Simulation summary

Sc5GaN6 (space group C2/m), (010) surface, 4.7 Å film by DFT-PBEsol => specific surface energy 3.16 J/m²
In3RuY3Ge2(10-10) slab (space group P-62m), film thickness 6.3 Å by PET-OMAD-S (machine-learned potential) => specific surface energy 1.13 J/m²
CuLi4NCl2(100) slab (space group Immm), film thickness 9.0 Å by PET-MAD-S 1.6+D3(BJ) (machine-learned potential) => specific surface energy 1.06 J/m²
Sn6InRh4(001) slab (space group I-42m), film thickness 14.5 Å by WC (remark: doubtful: it includes the strain energy of another functional's geometry) => specific surface energy 1.11 J/m²
GaMg3(111) slab (space group Pm-3m), film thickness 10.0 Å by DFT (r2SCAN) => specific surface energy 0.61 J/m²
Nb10C7(110) slab (space group C2/m), film thickness 9.7 Å by DFT (r2SCAN) (remark: doubtful: it includes the strain energy of another functional's geometry) => specific surface energy 3.62 J/m²
Ge3SeTe2(11-20) slab (space group P3m1), film thickness 8.2 Å by BEEF-vdW (remark: doubtful: it includes the strain energy of another functional's geometry) => specific surface energy 0.27 J/m²
MnCoZn2 (space group I4/mmm), (100) surface, 3.6 Å film by PBEsol+SOC (remark: doubtful: it includes the strain energy of another functional's geometry) => specific surface energy 1.81 J/m²
ZrZn2F8(001) slab (space group C2/m), film thickness 8.5 Å by DFT (r2SCAN) => specific surface energy 0.18 J/m²
SnZnTi2(100) slab (space group I4/mmm), film thickness 4.0 Å by MACE-MPA-0 (machine-learned potential) => specific surface energy 1.27 J/m²
Ga2InN2As(11-20) slab (space group P3m1), film thickness 5.3 Å by DFT (r2SCAN) => specific surface energy 0.81 J/m²
SrMgAu5 (space group I-4m2), (100) surface, 7.1 Å film by DFT (r2SCAN) => specific surface energy 0.94 J/m²
BiIn5Mg2(100) slab (space group Pbam), film thickness 6.8 Å by PET-MAD-S 1.6 (machine-learned potential) (remark: doubtful: the cells may differ in a second way, such as a distortion that only some of them made, so their differences needn't come from the stated change) => specific surface energy 0.32 J/m²
Pt5Co(010) slab (space group Cmmm), film thickness 11.6 Å by MACE-MPA-0 (machine-learned potential) => specific surface energy 1.86 J/m²
In2CuLa(001) slab (space group Cmcm), film thickness 10.9 Å by r²SCAN+SOC => specific surface energy 1.03 J/m²
Ag2CuIn4 (space group C2/m), (110) surface, 8.1 Å film by hybrid DFT (HSE06) (remark: doubtful: it includes the strain energy of another functional's geometry) => specific surface energy 0.74 J/m²